First-principles data

## OH on S's site in free-standing monolayer MoSSe (Janus 2H)
r²SCAN+rVV10 results
equilibrium charge state at midgap: 1 e